DFT results

Formula; Space group; Case; Functional; Result
RuLiCs2Cl6; P-3m1; at 300 kelvin; r2SCAN+rVV10; "frequency ω at which the normalized cumulative κL of 100 nm grains reaches 50% 37 cm^-1; frequency ω at which the normalized cumulative κL of 100 nm grains reaches 90% 159 cm^-1"
4H-tin(IV) selenide; -; hole-type charge carriers; HSE06 + SOC; "maximum S²σ/τ at 300 K 14 ×10¹⁰ W/(m K² s); maximum S²σ/τ at 600 K 34 ×10¹⁰ W/(m K² s); maximum S²σ/τ at 900 K 60 ×10¹⁰ W/(m K² s)"
lithium gadolinium tetraphosphate; C2/c; at 600 kelvin; r²SCAN; "size of cubic forces relative to harmonic forces in per cent for classical thermal motion 18; four-phonon percentage of the total scattering rate of heat-carrying phonons 26; coherence contribution to lattice thermal conductivity in percent 32"
gamma-cobalt(II) orthosilicate; -; -; r2SCAN+U; "one-dimensional rms displacement of Co atoms at 0 K 0.039 Å; one-dimensional rms displacement of Si atoms at 0 K 0.039 Å; one-dimensional rms displacement of O atoms at 0 K 0.051 Å"
Sr2Zn2Sb2O; P63/mmc; electrons; HSE06 + SOC; "S (600 K, doping 1e+18 cm⁻³) -567 uV/K; S (600 K, doping 1e+19 cm⁻³) -370 uV/K; S (600 K, doping 1e+20 cm⁻³) -182 uV/K; S (600 K, doping 1e+21 cm⁻³) -50 uV/K"
K2NaCrF6; Fm-3m; -; r2SCAN+U; "E_above_hull 0.0 meV per atom; mass density 3.17 g/cm³"
La2Te2S; Cmc21; -; r2SCAN + SOC; intrinsic conductivity per unit relaxation time (σ/τ) at T = 900 K 0.0012 ×10¹⁸ per Ω m s
ZnGeAsP; Cc; at 600 kelvin; r²SCAN; "phonon frequency below which 50% of the heat is carried 51 cm^-1; phonon frequency below which 90% of the heat is carried 108 cm^-1"
CrY3O6; R-3; at 600 kelvin; r2SCAN+U; "size of cubic forces relative to harmonic forces in per cent for classical thermal motion 20; four-phonon percentage of the total scattering rate of heat-carrying phonons 4; coherence contribution to lattice thermal conductivity in percent 10"
In2YbSe4; Cccm; n-type carriers; HSE06 + SOC; "S (900 K, doping 1e+18 cm⁻³) -490 uV/K; S (900 K, doping 1e+19 cm⁻³) -442 uV/K; S (900 K, doping 1e+20 cm⁻³) -273 uV/K; S (900 K, doping 1e+21 cm⁻³) -92 uV/K"
ε-indium sulphide; -; at 600 kelvin; r²SCAN; "median MFP of heat-carrying phonons 23 nm; v_median of heat-carrying phonons 2.3 km/s; median lifetime of heat-carrying phonons 8.0 ps"
ullmannite-type NiSbSe; -; -; r²SCAN; "slope of ω(P) for the highest-energy phonon 4.1 cm-1/GPa; mode Grüneisen parameter of the highest-frequency phonon 1.77; lowest Grüneisen parameter among modes from 50 cm-1 upward 0.5; B 95 GPa"